Simulation summary

1. Hf2PdAg intermetallic [Fm-3m, #225]: DFT (PBEsol) (remark: without LO-TO splitting) highest-frequency Γ mode without LO–TO splitting 132 1/cm
2. lithium sodium molybdenum selenide (LiNaMoSe4) [I-4, #82]: DFT-LDA (remark: doubtful: it relaxed to a cell whose proportions differ from the given one's by over 8%; without LO-TO splitting) highest-frequency Γ mode without LO–TO splitting 366 1/cm
3. R-Nb2O5 [C2/m, #12]: HISS (remark: without LO-TO splitting) highest-frequency Γ mode without LO–TO splitting 861 1/cm [lab value: highest zone-centre phonon 995 cm⁻¹ (N, 298 K)]
4. PbCdSe2 [R-3m]: DFT (PBEsol) (remark: without LO-TO splitting) highest-frequency Γ mode without LO–TO splitting 152 1/cm
5. Li3YSc2S3Te3 [P31m, #157], +1.6% biaxial strain in (10-10), no Poisson relaxation: r2SCAN meta-GGA (remark: without LO-TO splitting) highest-frequency Γ mode without LO–TO splitting 355 1/cm
6. Nb3Rh intermetallic [Pm-3n, #223], +0.75% equibiaxial strain in (001): r2SCAN meta-GGA (remark: without LO-TO splitting) highest-frequency Γ mode without LO–TO splitting 300 1/cm
7. V4SiTe8 [F-43m]: r2SCAN meta-GGA (remark: doubtful; without LO-TO splitting) highest-frequency Γ mode without LO–TO splitting 292 1/cm
8. cadmium hafnium nitride (CdHfN2) [R-3m, #166]: DFT (PBEsol) (remark: without LO-TO splitting) highest-frequency Γ mode without LO–TO splitting 736 1/cm
9. Pb5SnS5Te [P3m1, #156]: optB88-vdW (remark: without LO-TO splitting) highest-frequency Γ mode without LO–TO splitting 230 1/cm
10. SnPbSeTe [Pmc21]: rVV10 (remark: without LO-TO splitting) highest-frequency Γ mode without LO–TO splitting 167 1/cm
11. CaRhN [P4/mmm]: DFT (PBEsol) (remark: without LO-TO splitting) highest-frequency Γ mode without LO–TO splitting 840 1/cm
12. Ba2P2O7 [C2/m, #12]: r2SCAN+D3(BJ) (remark: without LO-TO splitting) highest-frequency Γ mode without LO–TO splitting 1097 1/cm
13. A15 Nb3Au, +0.5% equibiaxial strain in (110): PET-MAD-S 1.6 (machine-learned potential) (remark: without LO-TO splitting) highest-frequency Γ mode without LO–TO splitting 270 1/cm
14. potassium sodium arsenide (KNa2As) [R3m, #160]: DFT (PBEsol) (remark: without LO-TO splitting) highest-frequency Γ mode without LO–TO splitting 210 1/cm
15. NbIrSi [F-43m], on the lattice of NbIrGe: PET-MAD-S 1.6 (machine-learned potential) (remark: without LO-TO splitting) highest-frequency Γ mode without LO–TO splitting 276 1/cm
16. Y4Ir3Pd intermetallic [P4/mmm, #123]: HSE06 hybrid DFT (remark: without LO-TO splitting) highest-frequency Γ mode without LO–TO splitting 219 1/cm